With PBEsol, we obtain for the band of the rock of CH3 bonded to Si (the highest in wavenumber of 3 such; 3 modes per cell) at the reacting site after the step SiMe3(NMe2) → SiMe3* + NMe2* on siloxane-terminated α-quartz SiO₂(0001) (lateral cell size 1.4 nm²) (remark: such values missed their lab check in r2SCAN+rVV10; the product may have lower forms) an intensity-weighted band centre (harmonic) of 832 1/cm.